DFT results

[HSE06+D3(BJ)] F3Rn [No. 14] (remark: doubtful: it includes the strain energy of another functional's geometry): formation energy per atom = -0.86 eV atom⁻¹
[r2SCAN+D3(BJ)] BiSc5Te4 [No. 71]: formation energy per atom = -1.24 eV atom⁻¹
[DFT (PBEsol)] ordered NaZnGe0.5Sn0.5 [No. 187]: formation energy per atom = -0.04 eV atom⁻¹
[mBEEF] FeRu5Si4 [P4/mmm] (remark: not the ground state; doubtful: it includes the strain energy of another functional's geometry): formation energy per atom = -0.59 eV atom⁻¹
[DFT (r2SCAN)] Ca4Cu5Sn2Zn [No. 38]: formation energy per atom = -0.29 eV atom⁻¹
[DFT (LDA)] Si6V2W [No. 21] (remark: doubtful: it includes the strain energy of another functional's geometry): formation energy per atom = -0.51 eV atom⁻¹
[hybrid DFT (HSE06)] UTi2 [Fd-3m] (remark: doubtful: it includes the strain energy of another functional's geometry): formation energy per atom = 0.46 eV atom⁻¹
[r2SCAN+D3(BJ)] C4H12Cl2CuN20 [No. 104]: formation energy per atom = -0.06 eV atom⁻¹